Relaxed structures from a DFT study of the reaction Ir(hfac)(CO)2* + O* → Ir(CO)2* + CF3C(O)2CHC(CF3)O* on Ir(211) precovered with 5.5 O per nm²

They can include metastable forms and reference structures, such as a clean host or a free molecule. Learned potentials proposed many of the starting structures, and made any amorphous part.

A slab (Ir120O10), relaxed in rev-vdW-DF2 with the first 60 atoms held:
130
Lattice="13.643 0 0 -2.7286 13.3674 0 0 0 27.5" pbc="T T F"
Ir 6.822 0 6
Ir -0.273 1.337 6
Ir 6.276 2.674 6
Ir -0.819 4.01 6
Ir 5.73 5.347 6
Ir -1.364 6.684 6
Ir 5.184 8.02 6
Ir -1.91 9.357 6
Ir 4.639 10.694 6
Ir -2.456 12.031 6
Ir 2.183 0.446 6.788
Ir 8.732 1.782 6.788
Ir 1.637 3.119 6.788
Ir 8.186 4.456 6.788
Ir 1.091 5.792 6.788
Ir 7.64 7.129 6.788
Ir 0.546 8.466 6.788
Ir 7.094 9.803 6.788
Ir 0 11.139 6.788
Ir 6.549 12.476 6.788
Ir 11.187 0.891 7.575
Ir 4.093 2.228 7.575
Ir 10.642 3.565 7.575
Ir 3.547 4.901 7.575
Ir 10.096 6.238 7.575
Ir 3.002 7.575 7.575
Ir 9.55 8.912 7.575
Ir 2.456 10.248 7.575
Ir 9.004 11.585 7.575
Ir 1.91 12.922 7.575
Ir 0 0 8.363
Ir 6.549 1.337 8.363
Ir -0.546 2.674 8.363
Ir 6.003 4.01 8.363
Ir -1.091 5.347 8.363
Ir 5.457 6.684 8.363
Ir -1.637 8.02 8.363
Ir 4.912 9.357 8.363
Ir -2.183 10.694 8.363
Ir 4.366 12.031 8.363
Ir 9.004 0.446 9.151
Ir 1.91 1.782 9.151
Ir 8.459 3.119 9.151
Ir 1.364 4.456 9.151
Ir 7.913 5.792 9.151
Ir 0.819 7.129 9.151
Ir 7.367 8.466 9.151
Ir 0.273 9.803 9.151
Ir 6.822 11.139 9.151
Ir -0.273 12.476 9.151
Ir 4.366 0.891 9.938
Ir 10.914 2.228 9.938
Ir 3.82 3.565 9.938
Ir 10.369 4.901 9.938
Ir 3.274 6.238 9.938
Ir 9.823 7.575 9.938
Ir 2.729 8.912 9.938
Ir 9.277 10.248 9.938
Ir 2.183 11.585 9.938
Ir 8.732 12.922 9.938
Ir 13.354 1.347 10.709
Ir 6.259 2.669 10.696
Ir 12.802 3.998 10.708
Ir 5.704 5.348 10.722
Ir 12.258 6.674 10.708
Ir 5.171 8.022 10.739
Ir 11.706 9.355 10.704
Ir 4.624 10.69 10.733
Ir 11.163 12.029 10.716
Ir 4.068 13.358 10.724
Ir 7.627 7.127 11.445
Ir 2.15 0.429 11.463
Ir 8.707 1.775 11.478
Ir 1.626 3.126 11.452
Ir 8.165 4.439 11.494
Ir 1.056 5.804 11.481
Ir 0.511 8.459 11.476
Ir 7.095 9.806 11.453
Ir -0.034 11.113 11.487
Ir 6.533 12.484 11.482
Ir 10.654 3.591 12.249
Ir 11.201 0.882 12.258
Ir 4.103 2.232 12.262
Ir 3.553 4.928 12.29
Ir 10.083 6.239 12.279
Ir 3.007 7.586 12.277
Ir 9.519 8.904 12.312
Ir 2.464 10.239 12.277
Ir 8.983 11.566 12.294
Ir 1.916 12.897 12.281
Ir 13.635 0.026 13.095
Ir 6.512 1.357 13.075
Ir 13.084 2.662 13.148
Ir 6.021 3.96 13.113
Ir -1.08 5.328 13.105
Ir 11.964 8.009 13.067
Ir 11.455 10.707 13.096
Ir 5.433 6.638 13.178
Ir 4.819 9.329 13.197
Ir 4.313 12.066 13.151
Ir 1.887 1.783 13.774
Ir 1.356 4.471 13.775
Ir 7.903 5.761 13.781
Ir 0.724 7.098 13.839
Ir 0.171 9.791 13.839
Ir -0.269 12.457 13.779
Ir 9.061 0.469 13.9
Ir 8.456 3.167 13.853
Ir 7.381 8.452 13.881
Ir 6.834 11.125 13.875
Ir 4.248 0.877 14.505
Ir 10.899 2.252 14.481
Ir 3.712 3.531 14.505
Ir 10.402 4.891 14.595
Ir 3.203 6.119 14.624
Ir 2.071 11.663 14.624
Ir 8.813 12.961 14.601
Ir 9.933 7.656 14.677
Ir 2.664 8.9 14.674
Ir 9.401 10.23 14.691
O 5.436 12.288 14.847
O 6.6 6.824 14.89
O 5.979 9.567 14.851
O 0.662 8.489 15.315
O 9.023 1.932 15.38
O 10.521 6.2 15.915
O 3.381 7.459 15.889
O 2.755 10.506 15.895
O 9.376 11.798 15.943
O 9.895 8.986 16.078
